Simulation summary

Crystal  Symmetry  System  Functional  Remark  Result
CdMg5O6  C2/m, monoclinic  (1 3 1) surface, O termination above Mg5CdO4, from the bulk band edges  HSE  -  ionization potential (IP) 5.5 eV
AgBiS2  R-3m, rhombohedral  (10-14) surface, AgBiS2 termination above AgBiS2, from the bulk band edges  HSE  -  ionization potential (IP) 4.7 eV
InP0.033N0.967  P63mc, hexagonal  random-alloy phase  r²SCAN  -  energy of mixing 17.7 meV atom⁻¹; enthalpic interaction parameter 1.096 eV per shared site; crystallographic density Dx 6.77 g/cc; relative excess volume V^E/V_Vegard -0.1 %
CdNNi3  Pm-3m, cubic  (1 0 0) surface, NiCd termination above Ni2N and, on the other side, Ni2N termination above NiCd  r²SCAN  -  surface energy γ̄ (mean of top and bottom surfaces) 1.47 J/m2; directionally averaged mean tensile surface stress f 4.2 N/m
FOY  Pnma, orthorhombic  Y self-interstitial  r²SCAN with HSE06 band edges  -  acceptor ionization energy (0/−1) 5.93 eV; (0/−1) CTL below the CBM 0.72 eV
Ag2Ca3Sr2  C2/m, monoclinic  (1 0 0) surface, half a plane of Ca termination above Ca and SrAg  r²SCAN  -  surface energy 0.5 J/m2
Ag2S3Si  P21/c, monoclinic  Ag_Si + Si_Ag antisite pair, charge: 0  r²SCAN  ends as another defect, in which an exchanged atom lies far from the site that it was given  E_f (close antisite pair) 2.50 eV
HfSiO4  I41/amd  Si on Hf's site next to a vacancy of Hf  HSE  the host may rearrange around Si_Hf–v_Hf(+2); the host may rearrange around Si_Hf–v_Hf(+1)  (+2/+1) CTL above the VBM 0.67 eV; (+2/+1) CTL below the CBM 6.57 eV